Computed values

Within PBE, cubic AgCu₂Al in F4̄3m is found to have a formation energy of -0.1 eV per atom.

CoNi3Si4 in Pm was studied in r2SCAN (remark: doubtful: it includes the strain energy of another functional's geometry), where its formation energy equals -0.5 eV per atom.

Y2TaNbO8 in C2 was studied in PBE, where its formation energy equals -3.2 eV per atom.

Within PBE, rhombohedral RhCo in R3̄m is found to have a formation energy of 0.1 eV per atom.